DFT results

1. clean a-Al2O3 surface, reaction Hf(MeCp)2Me(OMe) → Hf(MeCp)2(OMe)* + Me* (Hf(MeCp)2Me(OMe) = methoxo(methyl)bis(methylcyclopentadienyl)hafnium), lateral cell area 1.11 nm², under 10 Pa of gas: transition-state theory on HSE06-D3(BJ)//r²SCAN+rVV10 (remark: r2SCAN+rVV10 missed its lab check on sticking probabilities; no saddle was found; one patch of a glass that a learned potential made; the adsorbed molecule has a nearly broken bond; the product can fall back, so it assumes a further step that takes 1 s) log10 of the net rate per site in s⁻¹ at 150 °C, ignoring competing reactions 4.1, log10 of the net rate per site in s⁻¹ at 250 °C, ignoring competing reactions 4.1, log10 of the net rate per site in s⁻¹ at 350 °C, ignoring competing reactions 4.0, log10 of the net rate per site in s⁻¹ at 450 °C, ignoring competing reactions 3.5
2. amorphous Ta2O5 with 4.7 OH/nm², reaction C2H5O* → C2H4 + O* + H* at a full inhibitor layer of ethanol (bound by EtOH + OH* → C2H5O* + H2O; 4.7 per nm²), 1.27 nm² supercell: transition-state theory on HSE06-D3(BJ)//r²SCAN+rVV10 (remark: r2SCAN+rVV10 missed its lab check on layers' densities and losses; one patch of a glass that a learned potential made; the loss may only thin the layer; the slab has a lower form) log10 of the net rate per site in s⁻¹ at 150 °C, ignoring competing reactions -12.1, log10 of the net rate per site in s⁻¹ at 250 °C, ignoring competing reactions -7.4, log10 of the net rate per site in s⁻¹ at 350 °C, ignoring competing reactions -4.2, log10 of the net rate per site in s⁻¹ at 450 °C, ignoring competing reactions -1.8
3. W (110), bare, reaction Hf(NMe2)4 → Hf(NMe2)3* + NMe2* (Hf(NMe2)4 = tetrakis(dimethylamido)hafnium) at a full inhibitor layer of trichloro(propyl)silane (bound by Si(nPr)Cl3 → SiC3H7* + 3 Cl*; 1.3 per nm²), lateral cell area 1.48 nm², under 10 Pa of gas: transition-state theory on optB88-vdW//r²SCAN+rVV10 (remark: not checked against measurements; from a constrained structure, not a true saddle; the inhibitors move aside, over an unknown barrier; the product can fall back, so it assumes a further step that takes 1 s; with estimated vibrations) log10 of the net rate per site in s⁻¹ at 150 °C, ignoring competing reactions 4.1, log10 of the net rate per site in s⁻¹ at 250 °C, ignoring competing reactions 0.9, log10 of the net rate per site in s⁻¹ at 350 °C, ignoring competing reactions -2.4
4. Ru (0001), bare, reaction [C4H9N]H* + Hf(NMe2)4 → [C4H9N]Hf(NMe2)3* + HNMe2 (Hf(NMe2)4 = tetrakis(dimethylamido)hafnium) at a full inhibitor layer of butylamine (bound by BuNH2 → C4H10N* + ½ H2; 2.5 per nm²), lateral cell area 1.57 nm², under 10 Pa of gas: transition-state theory on r²SCAN+rVV10 (remark: not checked against measurements; an unconfirmed saddle; the separated products may be too high; with estimated vibrations) log10 of the net rate per site in s⁻¹ at 150 °C, ignoring competing reactions -6.3, log10 of the net rate per site in s⁻¹ at 250 °C, ignoring competing reactions -6.4, log10 of the net rate per site in s⁻¹ at 350 °C, ignoring competing reactions -6.4
5. bare (100) face of TiN, reaction RuCp2 → C10H9Ru* + H* (by C-H scission, on the surface's metal atoms; RuCp2 = bis(cyclopentadienyl)ruthenium), lateral cell area 1.16 nm², under 10 Pa of gas: transition-state theory on rev-vdW-DF2//r²SCAN+rVV10 (remark: this method missed its lab check on sticking probabilities; a structure isn't fully relaxed; assumes that the H is carried off) log10 of the net rate per site in s⁻¹ at 150 °C, ignoring competing reactions -8.7, log10 of the net rate per site in s⁻¹ at 250 °C, ignoring competing reactions -7.0, log10 of the net rate per site in s⁻¹ at 350 °C, ignoring competing reactions -5.8, log10 of the net rate per site in s⁻¹ at 450 °C, ignoring competing reactions -4.9
6. Cu (111), bare, reaction Mo(NtBu)2(NMe2)2 → Mo(NtBu)2(NMe2)* + NMe2* (Mo(NtBu)2(NMe2)2 = bis(tert-butylimido)bis(dimethylamido)molybdenum), lateral cell area 1.48 nm², under 10 Pa of gas: transition-state theory on rev-vdW-DF2//r²SCAN+rVV10 (remark: this method missed its lab check on sticking probabilities; the product can fall back, so it assumes a further step that takes 1 s) log10 of the net rate per site in s⁻¹ at 150 °C, ignoring competing reactions 0.2, log10 of the net rate per site in s⁻¹ at 250 °C, ignoring competing reactions -2.0, log10 of the net rate per site in s⁻¹ at 350 °C, ignoring competing reactions -4.3, log10 of the net rate per site in s⁻¹ at 450 °C, ignoring competing reactions -6.0
7. pristine Si–Co–Si trilayer-terminated CoSi2(111), reaction Hf(NMe2)4 → C8H23HfN4* + H* (by C-H scission; Hf(NMe2)4 = tetrakis(dimethylamido)hafnium), lateral cell area 1.10 nm², under 10 Pa of gas: transition-state theory on optB88-vdW//r²SCAN+rVV10 (remark: r2SCAN+rVV10 missed its lab check on sticking probabilities; assumes that the H is carried off; with estimated vibrations) log10 of the net rate per site in s⁻¹ at 150 °C, ignoring competing reactions -1.3, log10 of the net rate per site in s⁻¹ at 250 °C, ignoring competing reactions 1.4, log10 of the net rate per site in s⁻¹ at 350 °C, ignoring competing reactions 3.2, log10 of the net rate per site in s⁻¹ at 450 °C, ignoring competing reactions 3.6
8. Mo (110), bare, reaction HfCl4 → HfCl3* + Cl* at a full inhibitor layer of acetylacetone (enol) (bound by Hacac → C5H7O2* + ½ H2; 3.3 per nm²), less one molecule per cell,, lateral cell area 1.54 nm², under 10 Pa of gas: transition-state theory on optB88-vdW//r²SCAN+rVV10 (remark: not checked against measurements; the product can fall back, so it assumes a further step that takes 1 s; with estimated vibrations) log10 of the net rate per site in s⁻¹ at 150 °C, ignoring competing reactions -0.2, log10 of the net rate per site in s⁻¹ at 250 °C, ignoring competing reactions -0.6, log10 of the net rate per site in s⁻¹ at 350 °C, ignoring competing reactions -2.5
9. amorphous SiO2 with 4.1 OH/nm², reaction [C2H3O2]* + Ru(dmpd)2 → dmpd* + [C2H3O2]Ru(dmpd) (Ru(dmpd)2 = bis(2,4-dimethylpentadienyl)ruthenium) at a full inhibitor layer of acetic acid (bound by AcOH + OH* → C2H3O2* + H2O; 3.4 per nm²), lateral cell area 1.45 nm², under 10 Pa of gas: transition-state theory on HSE06-D3(BJ)//r²SCAN+rVV10 (remark: not checked against measurements; a higher saddle may lie on the way; from a constrained structure, not a true saddle; one patch of a glass that a learned potential made; the by-product is still bonded; the slab has a lower form; with estimated vibrations) log10 of the net rate per site in s⁻¹ at 150 °C, ignoring competing reactions -39.0, log10 of the net rate per site in s⁻¹ at 250 °C, ignoring competing reactions -31.8, log10 of the net rate per site in s⁻¹ at 350 °C, ignoring competing reactions -27.0
10. amorphous Si3N4 with 4.3 NH2 and 4.3 NH per nm², reaction N-[C2H6ClSi]* + Ru(EtCp)2 → N-Ru(EtCp)* + [C2H6ClSi]EtCp (Ru(EtCp)2 = bis(ethylcyclopentadienyl)ruthenium) at a full inhibitor layer of dichlorodimethylsilane (bound by SiMe2Cl2 + H* → SiC2H6Cl* + HCl; 2.6 per nm²), 1.16 nm² cell, gas at 10 Pa: transition-state theory on optB88-vdW//r²SCAN+rVV10 (remark: not checked against measurements; from a constrained structure, not a true saddle; its edge-sharing tetrahedra may be unusually reactive; one patch of a glass that a learned potential made; the final products' energy is unknown; the slab has a lower form; with estimated vibrations) log10 of the net rate per site in s⁻¹ at 150 °C, ignoring competing reactions -62.7, log10 of the net rate per site in s⁻¹ at 250 °C, ignoring competing reactions -51.0, log10 of the net rate per site in s⁻¹ at 350 °C, ignoring competing reactions -43.0
11. amorphous WO3 with 4.1 × 10¹⁴ OH/cm² (model of W native oxide), reaction O-H* + RuO4 → O* and (RuO4·H)*, lateral cell area 1.46 nm², under 10 Pa of gas: transition-state theory on rev-vdW-DF2//r²SCAN+rVV10 (remark: this method missed its lab check on sticking probabilities; one patch of a glass that a learned potential made; the product can fall back, so it assumes a further step that takes 1 s; with estimated vibrations) log10 of the net rate per site in s⁻¹ at 150 °C, ignoring competing reactions -19.6, log10 of the net rate per site in s⁻¹ at 250 °C, ignoring competing reactions -18.1, log10 of the net rate per site in s⁻¹ at 350 °C, ignoring competing reactions -17.1, log10 of the net rate per site in s⁻¹ at 450 °C, ignoring competing reactions -16.3
12. a-MoO3 surface (4.1 OH nm⁻²) representing the native oxide of molybdenum, reaction O-H* + Hf(NMe2)4 → O-Hf(NMe2)3* + HNMe2 (Hf(NMe2)4 = tetrakis(dimethylamido)hafnium) at a full inhibitor layer of ethanol (bound by EtOH + OH* → C2H5O* + H2O; 3.4 per nm²), lateral cell area 1.46 nm², under 10 Pa of gas: transition-state theory on HSE06-D3(BJ)//r²SCAN+rVV10 (remark: not checked against measurements; a structure isn't fully relaxed; from a constrained structure, not a true saddle; its electronic state is in doubt; may be too low, as electrons probably enter the slab's coarsely sampled conduction band; one patch of a glass that a learned potential made; with estimated vibrations) log10 of the net rate per site in s⁻¹ at 150 °C, ignoring competing reactions 2.8, log10 of the net rate per site in s⁻¹ at 250 °C, ignoring competing reactions 3.5, log10 of the net rate per site in s⁻¹ at 350 °C, ignoring competing reactions 2.6
13. amorphous TiO2 with 4.1 OH per nm², reaction O-H* + Ti(NMe2)4 → O-Ti(NMe2)3* + HNMe2 (Ti(NMe2)4 = tetrakis(dimethylamido)titanium) at a full inhibitor layer of aniline (bound by aniline + OH* → C6H6N* + H2O; 2.7 per nm²), less one molecule per cell,, 1.46 nm² cell, gas at 10 Pa: transition-state theory on HSE06-D3(BJ)//r²SCAN+rVV10 (remark: not checked against measurements; one patch of a glass that a learned potential made; with estimated vibrations) log10 of the net rate per site in s⁻¹ at 150 °C, ignoring competing reactions 4.0, log10 of the net rate per site in s⁻¹ at 250 °C, ignoring competing reactions 3.5, log10 of the net rate per site in s⁻¹ at 350 °C, ignoring competing reactions 2.3
14. amorphous HfO2 with 6.7 OH/nm², reaction O-[C4H12NSi]* + HfCp(NMe2)3 → O-Hf(C5H5)(NMe2)2* + [C4H12NSi]NMe2 (HfCp(NMe2)3 = (cyclopentadienyl)tris(dimethylamido)hafnium) at a full inhibitor layer of bis(dimethylamino)dimethylsilane (bound by SiMe2(NMe2)2 + H* → SiC4H12N* + C2H7N; 1.7 per nm²), lateral cell area 1.19 nm², under 10 Pa of gas: transition-state theory on HSE06-D3(BJ)//r²SCAN+rVV10 (remark: not checked against measurements; a higher saddle may lie on the way; an unconfirmed saddle; one patch of a glass that a learned potential made; other bonds change too; with estimated vibrations) log10 of the net rate per site in s⁻¹ at 150 °C, ignoring competing reactions -23.5, log10 of the net rate per site in s⁻¹ at 250 °C, ignoring competing reactions -20.4, log10 of the net rate per site in s⁻¹ at 350 °C, ignoring competing reactions -18.3
15. Pt (111), bare, reaction Hf(NMe2)4 → C8H23HfN4* + H* (by C-H scission; Hf(NMe2)4 = tetrakis(dimethylamido)hafnium) at a full inhibitor layer of bis(dimethylamino)dimethylsilane (bound by SiMe2(NMe2)2 → SiC6H17N2* + ½ H2; 1.2 per nm²), less one molecule per cell,, lateral cell area 1.67 nm², under 10 Pa of gas: transition-state theory on rev-vdW-DF2//r²SCAN+rVV10 (remark: not checked against measurements; assumes that the H is carried off; with estimated vibrations) log10 of the net rate per site in s⁻¹ at 150 °C, ignoring competing reactions 1.6, log10 of the net rate per site in s⁻¹ at 250 °C, ignoring competing reactions 3.6, log10 of the net rate per site in s⁻¹ at 350 °C, ignoring competing reactions 4.0
16. hydroxylated m-ZrO2(-111) with 4.5 bridging OH/nm², reaction O-H* + RuCpEt(CO)2 → O-RuEt(CO)2* + CpH (RuCpEt(CO)2 = dicarbonyl(cyclopentadienyl)(ethyl)ruthenium), lateral cell area 1.33 nm², under 10 Pa of gas: transition-state theory on ωB97M-V//r²SCAN+rVV10 (remark: r2SCAN+rVV10 missed its lab check on sticking probabilities) log10 of the net rate per site in s⁻¹ at 150 °C, ignoring competing reactions -14.9, log10 of the net rate per site in s⁻¹ at 250 °C, ignoring competing reactions -11.3, log10 of the net rate per site in s⁻¹ at 350 °C, ignoring competing reactions -9.0, log10 of the net rate per site in s⁻¹ at 450 °C, ignoring competing reactions -7.3
17. clean NiSi(010) (Pnma setting, b the shortest axis), reaction Ru(tmm)(CO)3 → Ru(tmm)(CO)2* + CO* (Ru(tmm)(CO)3 = tricarbonyl(trimethylenemethane)ruthenium) at a full inhibitor layer of aniline (bound by aniline → C6H6N* + H*; 2.7 per nm²), lateral cell area 1.13 nm², under 10 Pa of gas: transition-state theory on r²SCAN+rVV10 (remark: not checked against measurements; from a constrained structure, not a true saddle; the product can fall back, so it assumes a further step that takes 1 s; the slab has a lower form; with estimated vibrations) log10 of the net rate per site in s⁻¹ at 150 °C, ignoring competing reactions -17.3, log10 of the net rate per site in s⁻¹ at 250 °C, ignoring competing reactions -17.0, log10 of the net rate per site in s⁻¹ at 350 °C, ignoring competing reactions -16.8
18. disordered RuO2 layer on Ru(0001), with 3.8 OH per nm² (a model of ruthenium's native oxide), reaction pyridine → C5H5N* (in which its C bonds to the surface's O), 1.57 nm² cell, gas at 10 Pa: transition-state theory on optB88-vdW//r²SCAN+rVV10 (remark: r2SCAN+rVV10 missed its lab check on sticking probabilities; a higher saddle may lie on the way; includes a rearrangement of the surface; its electronic state is in doubt; one patch of a glass that a learned potential made; the product can fall back, so it assumes a further step that takes 1 s; with estimated vibrations) log10 of the net rate per site in s⁻¹ at 150 °C, ignoring competing reactions -16.3, log10 of the net rate per site in s⁻¹ at 250 °C, ignoring competing reactions -13.5, log10 of the net rate per site in s⁻¹ at 350 °C, ignoring competing reactions -13.2, log10 of the net rate per site in s⁻¹ at 450 °C, ignoring competing reactions -13.2
19. Cu2O(100) surface bearing 5.6 bridging OH groups per nm², representing the native oxide of copper, reaction O-H* + HfCp2Me2 → O-Hf(C5H5)2Me* + CH4 (HfCp2Me2 = bis(cyclopentadienyl)dimethylhafnium), lateral cell area 1.43 nm², under 10 Pa of gas: transition-state theory on rev-vdW-DF2//r²SCAN+rVV10 (remark: this method missed its lab check on sticking probabilities) log10 of the net rate per site in s⁻¹ at 150 °C, ignoring competing reactions 0.7, log10 of the net rate per site in s⁻¹ at 250 °C, ignoring competing reactions 0.1, log10 of the net rate per site in s⁻¹ at 350 °C, ignoring competing reactions -0.3, log10 of the net rate per site in s⁻¹ at 450 °C, ignoring competing reactions -0.6
20. H-terminated Si(100)-(2×1), one H per surface dimer atom, reaction GeCl4 → GeCl3* + Cl* (opening one of the surface's Si-Si bonds), lateral cell area 1.18 nm², under 10 Pa of gas: transition-state theory on rev-vdW-DF2//r²SCAN+rVV10 (remark: this method missed its lab check on sticking probabilities; from a constrained structure, not a true saddle; with estimated vibrations) log10 of the net rate per site in s⁻¹ at 150 °C, ignoring competing reactions -13.4, log10 of the net rate per site in s⁻¹ at 250 °C, ignoring competing reactions -10.7, log10 of the net rate per site in s⁻¹ at 350 °C, ignoring competing reactions -8.9, log10 of the net rate per site in s⁻¹ at 450 °C, ignoring competing reactions -7.6
21. bare TiSi2 (C54) (001), reaction HfCl4 → HfCl4* (between the inhibitors) at a full inhibitor layer of (dimethylamino)trimethylsilane (bound by SiMe3(NMe2) → SiC3H9* + C2H6N*; 1.3 per nm²), lateral cell area 1.57 nm², under 10 Pa of gas: transition-state theory on optB88-vdW//r²SCAN+rVV10 (remark: not checked against measurements; from a constrained structure, not a true saddle; the inhibitors move aside, over an unknown barrier; the slab has a lower form; the top may be a constrained point on the way into the layer; with estimated vibrations) log10 of the net rate per site in s⁻¹ at 150 °C, ignoring competing reactions 4.1, log10 of the net rate per site in s⁻¹ at 250 °C, ignoring competing reactions 4.0, log10 of the net rate per site in s⁻¹ at 350 °C, ignoring competing reactions 2.7